Calculated properties

Compound; Symmetry; Functional; G0W0 onset energy for rapid impact ionization by hot holes [eV]; G0W0 electron lifetime at 15 eV above the CBM [fs]; Calculated G₀W₀ QP energy gap taken as input to the ionization rates [eV]
ordered Sn₀.₅Ge₀.₅O₂; No. 65; G₀W₀@r2SCAN; 8.2; 6.59; 3.50